## SrCu2O2 (space group Fddd), silver atom occupying a strontium lattice site (Ag_Sr), on 1 of 6 sublattice sites
LAK results
remark: doubtful
net spin moment of the cell: 1 μB

## NbRu3Al2 (space group Cmmm), neutral Nb-on-Ru antisite (14-fold site), 24-atom cell
DFT-PBEsol results
mean outward shift of the defect site's first shell of neighbours: 0.032 Å
largest shift of a host atom: 0.203 Å